Computed values

When the reaction Co(C5H5)* + H2 → CoH* + CpH on amorphous HfO2 carrying chemisorbed O-Co(C5H5)* (from CoCp2 + O-H*, CpH eliminated), 6.7 OH per nm² (A = 1.19 nm² per cell) is calculated with r²SCAN+rVV10 (remark: one patch of a glass that a learned potential made; the precursor's own reaction is doubtful; the reference surface relaxed to a lower form), the product-state length of the newly formed Co–H bond is 1.55 Å.